## corundum (Al2O3), indium-on-aluminum substitution (In_Al), charge +1, spin 1/2, about C1 symmetry, nucleus: Al with 6 O at 1.82 to 1.96 Å, 1.95 Å from the atom with the most spin
HSE06 hybrid DFT results
remark: the isotropic part lacks core polarization
isotropic component of the aluminum-27 hyperfine interaction: -10.7 MHz
b(²⁷Al) = (A∥ − A_iso)/2: 0.71 MHz